First-principles data

## W7VZn16O32 in C2, no. 5
r2SCAN+U results
volume per atom: 13.1 Å^3/atom

## BaSi(PO4)2 in C2/m
r2SCAN+rVV10 results
volume per atom: 12.3 Å^3/atom

## Au6CaGe2 in P4/mmm, no. 123
r²SCAN results
volume per atom: 19.2 Å^3/atom

## SnMgAsP in I2_12_12_1, no. 24
r2SCAN+rVV10 results
volume per atom: 26.0 Å^3/atom

## HfVAs in Pnma
r²SCAN results
volume per atom: 16.1 Å^3/atom

## Zr2AsTe2 in R-3m, no. 166
r2SCAN+rVV10 results
volume per atom: 26.3 Å^3/atom

## TiHf16Zn15O48 in P1, no. 1
r²SCAN results
volume per atom: 11.8 Å^3/atom

## In4HgTe3 in P-43m, no. 215
r2SCAN+rVV10 results
volume per atom: 37.4 Å^3/atom

## cubic Ti2C, NM calculation
r²SCAN results
volume per atom: 13.3 Å^3/atom

## Dy4PbTe3 in Cmmm, no. 65
r2SCAN+rVV10 results
volume per atom: 29.2 Å^3/atom

## Ni5V4 in I4/mmm, no. 139
r²SCAN results
volume per atom: 11.6 Å^3/atom

## HfP2O7 in P2_1/c, no. 14
r²SCAN results
volume per atom: 14.8 Å^3/atom

## half-Heusler NiMgSb
r²SCAN results
volume per atom: 18.3 Å^3/atom

## PtCo8 in Cmcm, no. 63
r2SCAN+rVV10 results
volume per atom: 11.1 Å^3/atom

## ordered Mg0.2Zn0.8Ag in P4/mmm, no. 123
r²SCAN results
volume per atom: 16.0 Å^3/atom

## ordered Hf0.5Zr0.5Mo2 in F-43m, no. 216
r²SCAN results
volume per atom: 18.1 Å^3/atom